H_i in amorphous SnO2, charge -1, with H bonded to Sn at 1.69 Å, and 2.43 Å from the nearest O | DFT-r2SCAN (remark: a learned potential made the glass; this method's wavenumbers just missed their lab check) | highest harmonic wavenumber of H: 2032 1/cm | Bader charge on H: -0.27 e
wurtzite AlN, (B_{Al}–Mg_{Al}) defect complex, charge +1, spin 1, about Cs symmetry, nucleus: N with 3 Al at 1.91 Å and 1 Mg at 2.35 Å, 5.21 Å from the atom with the most spin | DFT-HSE06 | ¹⁴N Fermi contact hyperfine constant: 8.37 MHz | ¹⁴N anisotropic hyperfine constant b (A∥ = a + 2b): 15.8 MHz | e²Qq/h (¹⁴N): 5.44 MHz | η: 0.02 | Voronoi atomic spin population ρ: 0.680 electrons | s-projected spin magnetization within the atom's PAW sphere: 0.015 electrons
a-InGaZnO (In:Ga:Zn = 4:1:1), O atom (neighbours In at 2.10 Å (which has 6 O), In at 2.13 Å (6 O), In at 2.18 Å (5 O), In at 2.39 Å (4 O); 3.07 Å from the defect) at an O vacancy (charge 0; the missing O was bonded to 4 In; nearest metals In at 1.9 Å, In at 2.2 Å, In at 2.3 Å, In at 2.7 Å and In at 3.9 Å) | LAK on r2SCAN geometries (remark: such values missed their lab check; a learned potential made the glass) | oxygen-17 quadrupolar coupling C_Q: 2.80 MHz | quadrupole asymmetry parameter η: 0.58
O vacancy decorated with 2 F atoms near the amorphous SiO2/amorphous InGaZnO4 interface, 6.3 Å into the amorphous InGaZnO4 from interface 2 | HISS (remark: one site in one model; shallow levels aren't counted; its depth differs with its charge) | Fermi-level-independent charge state in the band gap of amorphous InGaZnO4: 0.00 e
pristine rutile TiO2(110), C atom (in C2H6N; bonded to 3 H and N; one of 2 alike) of reacted Hf(NMe2)4 (split into C6H18HfN3 (on O and Ti) and C2H6N (on Ti)), coverage 0.87 per nm² | PBEsol ΔSCF on r2SCAN+rVV10 geometries (remark: not checked against measurements; other products may be lower) | core-level C 1s binding-energy shift relative to C bonded to 3 H and N in gaseous Hf(NMe2)4, a mean over 8 such atoms: 0.23 eV
ZrHfO4 [Pc], (Ti_{Hf}–Y_{Hf}) defect complex, polar orthorhombic phase, Hf and Zr in alternate (001) planes, charge 0, spin 1/2, about C1 symmetry, nucleus: O with 2 Hf at 2.06 to 2.13 Å and 1 Zr at 2.18 Å, 2.7 Å from the atom with the most spin | DFT-HSE06 (remark: a lower, rearranged state exists) | ¹⁷O principal hyperfine coupling constant (smallest in magnitude): -0.03 MHz | principal component of A(¹⁷O) with the second-largest magnitude: 0.16 MHz | largest-magnitude principal value of the ¹⁷O hyperfine tensor: -19.1 MHz | core spin-polarisation contribution to A_iso(¹⁷O): 5.31 MHz
α-AlF3(01-12) at the hexacoordinated surface site, reaction Al* + 3 F* + HBr(g) → Al vacancy + AlF2Br(g) + HF(g) at a top Al atom (originally bonded to 6 F), 1.92 nm² cell | r2SCAN+rVV10 (remark: this method missed its lab check on which materials etch) | energy of the overall reaction per atom removed: 5.98 eV
In-Zn-O in the amorphous phase (In:Zn at. ratio 2:1), In atom (bonded to 6 O; 2.80 Å from the defect) at an O vacancy with one H 2.5 Å away (charge -1; as H on metal; the missing O was bonded to 4 In; the metals nearest to the vacant site are In at 1.6 Å, In at 1.9 Å, In at 2.4 Å, In at 2.6 Å and Zn at 3.6 Å) | DFT-r2SCAN (remark: not checked against measurements; a learned potential made the glass; it may ionize in a larger cell; metals trap two of the electrons, and in HSE06 such forms are almost never as stable as charge +1; without the cell's charged background, about 0.2 eV higher per unit of positive charge; with the core hole its sign may differ) | initial-state indium 1s core-electron binding energy minus its mean value in the film without defects: -0.28 eV | initial-state indium 1s core-electron binding energy minus that of the same atom without the defect: -0.07 eV
interstitially incorporated Rh in amorphous Y2Si2O7, charge +1, Fermi level at mid-gap, mean over cells' lowest sites | DD-PBE0 on r2SCAN geometries (remark: not checked against measurements; a learned potential made the glass) | insertion energy relative to an isolated Rh atom: -2.69 eV
bare C54-TiSi2(001), C atom (bonded to H and 2 C, and to Ti of the surface; one of 4 alike) of intact adsorbed HfCp(NMe2)3, coverage 0.64 per nm² | r2SCAN+rVV10 (remark: the thin slab distorts; the surface is metastable, as it has a lower form; partly dissociated, with a bond stretched by over 18%; at best metastable, as a reacted form is lower) | carbon–hydrogen bond length: 1.08 Å | d_min(C–C): 1.40 Å | maximum bond distance r_max(C–C): 1.42 Å | bond length between adsorbate C and surface Ti: 2.45 Å | height above the topmost non-hydrogen atom of the adsorbate-free surface: 2.6 Å
SiO2 on Si(001), Si atom (bonded to 3 O at 1.60 to 1.62 Å and 1 Sb at 2.63 Å; bonded to the added Sb; 0.1 Å into the Si from the interface) at a Si dangling bond (backed by three Si, a model of the Pb1 centre) with Sb in place of the Si (charge 0; 0.3 Å into the Si from the interface) in a stack | r2SCAN ΔSCF on HSE06 geometries (remark: atoms' shifts narrowly missed their lab check; one small model of the interface; the frozen core made Si's shifts 12% too large in test molecules) | Si 2p core-level binding-energy shift ΔEB from the average peak position inside the pristine silicon: 2.36 eV
bare hexagonal La2O3(0001), ordered monolayer of the carboxylic acid C7H6O2 (R-COOH → RCOO* + H*, R = phenyl, H* on a surface anion), 2.99 molecules per nm², 2 per cell | optB88-vdW on rev-vdW-DF2 geometries (remark: this kind of calculation missed its lab check; such changes were mostly too negative; includes a rearrangement of the surface) | Φ_coated − Φ_uncoated (step in E_vac at zero band bending): -0.98 eV